{"compound": "SrGeOSe₂(100) surface", "space_group": "P2₁2₁2₁", "system": "t_film = 9.3 Å", "method": "HISS", "computed E_gap [eV]": 3.2, "measured": "bulk SrGeOSe2 (orthorhombic, P212121): band gap 3.16 eV"}
{"compound": "Ag₂GaBS₄(100) surface", "space_group": "I4̄", "system": "t_film = 8.2 Å", "method": "HSE", "computed E_gap [eV]": 2.7}
{"compound": "Y₃CuAl₃Si₂(101̄0) surface", "space_group": "P6̄2m", "system": "t_film = 5.9 Å", "method": "HSE", "computed E_gap [eV]": 0.0}
{"compound": "Sc₃IrGa₅(101̄0) surface", "space_group": "P6̄2m", "system": "t_film = 22.8 Å", "method": "HISS", "computed E_gap [eV]": 0.0}
{"compound": "MgAg₅Ga₆", "space_group": "C2/m", "method": "HSE", "computed E_gap [eV]": 0.0}
{"compound": "TiNbMo₄Ru₂(101̄0) surface", "space_group": "R3̄m", "system": "t_film = 3.8 Å", "method": "r²SCAN", "computed E_gap [eV]": 0.0}
{"compound": "Au₅Cu(010) surface", "space_group": "Cmmm", "system": "t_film = 12.2 Å", "method": "HSE12s", "computed E_gap [eV]": 0.0}
{"compound": "Mg2Pd3Sb", "space_group": "P-3m1", "system": "(11-20) surface, 6.8 Å film", "method": "HSE", "computed E_gap [eV]": 0.0}
{"compound": "CrPd2Au", "space_group": "P4/mmm", "method": "HISS", "computed E_gap [eV]": 0.0}
{"compound": "WGe₂", "space_group": "Fmmm", "method": "HSE", "computed E_gap [eV]": 0.0}
{"compound": "CaBi(110) surface", "space_group": "P4/mmm", "system": "t_film = 5.2 Å", "method": "HSE", "computed E_gap [eV]": 0.0}
{"compound": "Y₄Ga₂N", "system": "(001) slab, ca. 15 Å thick, in the ordered crystal's own setting, outermost Y sites occupied by In", "method": "HSE", "computed E_gap [eV]": 0.0}
{"compound": "IrRhNi₂Al₄(112̄0) surface", "space_group": "R3̄m", "system": "t_film = 6.2 Å", "method": "HSE", "computed E_gap [eV]": 0.0}
{"compound": "TiNb₂C(101̄0) surface", "space_group": "P6₃/mmc", "system": "t_film = 5.3 Å", "method": "HISS", "computed E_gap [eV]": 0.0}
{"compound": "Na₃NbSe₄(001) surface", "space_group": "I4̄3m", "system": "t_film = 7.4 Å", "method": "GGA-PBEsol", "computed E_gap [eV]": 1.5}
{"compound": "Ca₂ZrO₄", "space_group": "Pbam", "method": "HSE", "computed E_gap [eV]": 5.5}